First-principles data

DFT-r2SCAN gives the (100) facet of In<sub>3</sub>Si<sub>23</sub> (#223) (remark: perhaps lowered by a distortion) a γ<sub>surf</sub> of 0.95 J/m^2.

r2SCAN+rVV10 gives ordered CdTe<sub>0.2</sub>Se<sub>0.8</sub> (#156) a bulk modulus B of 51 GPa.